Relaxed structures from a DFT study of NiCl adsorbed on Ni-terminated δ-Ni2Si(100) (axes b < a < c) precovered with 9.6 O per nm²

They can include metastable forms and reference structures, such as a clean host or a free molecule. Learned potentials proposed many of the starting structures, and made any amorphous part.

A slab (ClNi49O10Si24), relaxed in rev-vdW-DF2 with the first 32 atoms held:
84
Lattice="10.2355 0 0 -0.551 10.2207 0 0 0 22.5" pbc="T T F"
Ni 0.311 1.679 6
Ni 7.85 4.234 6
Ni 5.154 6.789 6
Ni 2.457 9.344 6
Ni 4.737 0.949 6.646
Ni 2.041 3.504 6.646
Ni 9.58 6.059 6.646
Ni 6.883 8.614 6.646
Si 9.008 0.055 6.872
Si 6.311 2.61 6.872
Si 3.615 5.165 6.872
Si 0.918 7.72 6.872
Si 2.542 1.332 7.232
Si -0.155 3.887 7.232
Si 7.384 6.443 7.232
Si 4.687 8.998 7.232
Ni 8.507 2.226 7.459
Ni 5.81 4.782 7.459
Ni 3.114 7.337 7.459
Ni 0.417 9.892 7.459
Ni 6.777 0.401 8.104
Ni 4.081 2.956 8.104
Ni 1.384 5.511 8.104
Ni 8.923 8.067 8.104
Ni 0.762 2.154 8.508
Ni 8.3 4.709 8.508
Ni 5.604 7.264 8.508
Ni 2.907 9.819 8.508
Ni 9.268 0.329 9.154
Ni 6.571 2.884 9.154
Ni 3.874 5.439 9.154
Ni 1.178 7.994 9.154
Si 2.276 3.75 9.345
Si 4.989 1.199 9.369
Si 9.831 6.327 9.416
Si 7.119 8.861 9.355
Si 3.39 7.599 9.75
Si 8.766 2.499 9.768
Si 6.044 5.066 9.798
Si 0.651 10.179 9.766
Ni 0.107 4.153 9.916
Ni 7.622 6.685 9.947
Ni 2.792 1.584 9.989
Ni 4.957 9.246 10.014
Ni 4.414 3.472 10.521
Ni 9.285 8.536 10.537
Ni 7.304 0.761 10.583
Ni 1.907 5.928 10.571
Ni 7.885 4.311 10.94
Ni 2.472 9.359 10.902
Ni 0.356 1.735 10.979
Ni 5.181 6.866 11.015
Ni 4.656 0.864 11.566
Ni 1.912 3.663 11.627
Ni 9.556 5.999 11.63
Ni 7.009 8.531 11.644
Si 6.162 2.576 11.694
Si 0.852 7.729 11.666
Si 9.008 0.025 12.187
Ni 8.361 2.363 12.154
Ni 5.729 4.701 12.228
Ni 0.435 9.968 12.227
Si 3.549 5.125 12.259
Ni 3.099 7.502 12.258
Ni 3.994 2.887 12.824
O 8.935 4.15 12.759
Si 5.027 8.487 12.829
Ni 6.685 0.769 13.017
Si 1.527 1.863 13.024
Ni 1.333 5.996 13.031
Ni 9.129 8.139 13.01
O 4.528 10.055 13.27
Ni 2.68 9.805 13.377
O 8.465 0.922 13.506
O 6.677 5.516 13.537
Si 0.094 4.072 13.597
O 3.2 6.083 13.587
O 3 1.61 13.749
Si 6.998 7.044 13.835
O 0.503 2.575 14.136
O 5.652 7.905 14.257
Cl 0.824 9.194 14.382
O 0.501 5.274 14.555
O 8.348 7.499 14.551

A slab (ClNi49O10Si24), relaxed in rev-vdW-DF2 with the first 32 atoms held:
84
Lattice="10.2355 0 0 -0.551 10.2207 0 0 0 22.5" pbc="T T F"
Ni 0.311 1.679 6
Ni 7.85 4.234 6
Ni 5.154 6.789 6
Ni 2.457 9.344 6
Ni 4.737 0.949 6.646
Ni 2.041 3.504 6.646
Ni 9.58 6.059 6.646
Ni 6.883 8.614 6.646
Si 9.008 0.055 6.872
Si 6.311 2.61 6.872
Si 3.615 5.165 6.872
Si 0.918 7.72 6.872
Si 2.542 1.332 7.232
Si -0.155 3.887 7.232
Si 7.384 6.443 7.232
Si 4.687 8.998 7.232
Ni 8.507 2.226 7.459
Ni 5.81 4.782 7.459
Ni 3.114 7.337 7.459
Ni 0.417 9.892 7.459
Ni 6.777 0.401 8.104
Ni 4.081 2.956 8.104
Ni 1.384 5.511 8.104
Ni 8.923 8.067 8.104
Ni 0.762 2.154 8.508
Ni 8.3 4.709 8.508
Ni 5.604 7.264 8.508
Ni 2.907 9.819 8.508
Ni 9.268 0.329 9.154
Ni 6.571 2.884 9.154
Ni 3.874 5.439 9.154
Ni 1.178 7.994 9.154
Si 2.282 3.754 9.346
Si 7.117 8.86 9.297
Si 4.992 1.196 9.383
Si 9.822 6.324 9.441
Si 3.398 7.607 9.742
Si 0.676 10.184 9.75
Si 8.781 2.511 9.768
Si 6.048 5.048 9.786
Ni 2.8 1.595 9.991
Ni 0.099 4.165 9.959
Ni 7.618 6.687 9.975
Ni 4.962 9.246 10.023
Ni 4.505 3.37 10.53
Ni 9.299 8.563 10.505
Ni 7.276 0.816 10.564
Ni 1.886 5.949 10.563
Ni 2.529 9.4 10.894
Ni 0.426 1.758 10.967
Ni 7.848 4.279 10.981
Ni 5.215 6.852 11.033
Ni 6.984 8.693 11.546
Ni 4.725 0.923 11.588
Ni 1.947 3.692 11.599
Si 0.879 7.753 11.608
Ni 9.494 6.03 11.686
Si 6.267 2.559 11.901
Si 9.112 0.042 12.114
Ni 8.483 2.285 12.114
Ni 5.703 4.805 12.25
Si 3.509 5.221 12.245
Ni 0.534 10.013 12.207
Ni 3.075 7.552 12.264
Si 4.995 8.525 12.778
Ni 3.967 3.061 12.912
Si 6.759 6.645 12.92
Si 1.648 1.936 13.019
O 8.838 3.971 12.964
Ni 1.295 6 13.019
Ni 9.309 8.207 12.987
Ni 6.821 0.572 13.064
O 8.332 6.647 13.338
O 5.857 3.227 13.397
Ni 2.732 9.829 13.398
O 4.609 10.035 13.418
O 8.587 0.837 13.505
O 3.151 6.15 13.6
Si 0.022 4.071 13.713
O 3.073 1.583 13.78
O 5.895 7.69 13.927
O 0.637 2.62 14.159
Cl 0.796 9.198 14.368
O 0.483 5.32 14.578

A slab (Ni48O10Si24), relaxed in rev-vdW-DF2 with the first 32 atoms held:
82
Lattice="10.2355 0 0 -0.551 10.2207 0 0 0 22.5" pbc="T T F"
Ni 0.311 1.679 6
Ni 7.85 4.234 6
Ni 5.154 6.789 6
Ni 2.457 9.344 6
Ni 4.737 0.949 6.646
Ni 2.041 3.504 6.646
Ni 9.58 6.059 6.646
Ni 6.883 8.614 6.646
Si 9.008 0.055 6.872
Si 6.311 2.61 6.872
Si 3.615 5.165 6.872
Si 0.918 7.72 6.872
Si 2.542 1.332 7.232
Si -0.155 3.887 7.232
Si 7.384 6.443 7.232
Si 4.687 8.998 7.232
Ni 8.507 2.226 7.459
Ni 5.81 4.782 7.459
Ni 3.114 7.337 7.459
Ni 0.417 9.892 7.459
Ni 6.777 0.401 8.104
Ni 4.081 2.956 8.104
Ni 1.384 5.511 8.104
Ni 8.923 8.067 8.104
Ni 0.762 2.154 8.508
Ni 8.3 4.709 8.508
Ni 5.604 7.264 8.508
Ni 2.907 9.819 8.508
Ni 9.268 0.329 9.154
Ni 6.571 2.884 9.154
Ni 3.874 5.439 9.154
Ni 1.178 7.994 9.154
Si 2.277 3.75 9.347
Si 4.982 1.202 9.44
Si 9.83 6.328 9.398
Si 7.115 8.865 9.355
Si 3.397 7.585 9.747
Si 0.651 10.187 9.733
Si 8.76 2.504 9.765
Si 6.058 5.068 9.801
Ni 0.11 4.154 9.907
Ni 2.776 1.581 10.018
Ni 7.629 6.698 9.953
Ni 4.946 9.26 10.034
Ni 4.415 3.47 10.514
Ni 9.311 8.511 10.522
Ni 7.311 0.771 10.578
Ni 1.86 5.935 10.556
Ni 7.935 4.335 10.941
Ni 2.486 9.348 10.872
Ni 0.337 1.777 10.982
Ni 5.228 6.893 11.013
Ni 1.921 3.663 11.633
Ni 9.613 6.043 11.613
Ni 7.011 8.586 11.639
Ni 4.53 0.851 11.675
Si 6.127 2.548 11.681
Si 0.893 7.794 11.792
Ni 0.461 10.002 12.101
Si 9.053 0.05 12.21
Ni 8.309 2.373 12.171
Ni 5.764 4.699 12.202
Si 3.583 5.121 12.215
Ni 3.144 7.44 12.19
O 8.929 4.17 12.725
Ni 4.024 2.953 12.85
Si 5.013 8.533 12.828
Ni 6.648 0.713 12.994
Ni 1.381 5.996 13.045
Ni 9.125 8.164 12.956
Si 1.514 1.792 13.074
O 4.469 10.053 13.224
O 8.419 0.929 13.499
Si 0.099 4.069 13.548
O 6.682 5.53 13.53
O 3.259 6.075 13.556
O 2.995 1.782 13.747
Si 6.976 7.059 13.828
O 0.443 2.564 14.102
O 5.642 7.928 14.248
O 0.499 5.261 14.527
O 8.36 7.527 14.48
